Calculated properties

compound; space group; theory; result
intermetallic Ag3AuIn8; P422; DFT (PBEsol); "density 9.166 g/cm³; mean distance to the nearest neighbour 2.899 Å; mean distance from Ag to its 10 nearest neighbours 2.914 Å; mean distance from Au to its 10 nearest neighbours 2.909 Å"
Sm2CrMoO8; I-4m2; DFT (PBEsol); "density 5.444 g/cm³; mean distance to the nearest neighbour 1.844 Å; lattice constant a 7.372 Å; lattice constant c 6.472 Å; mean distance from Cr to its 4 nearest neighbours 1.696 Å; mean distance from Mo to its 4 nearest neighbours 1.770 Å"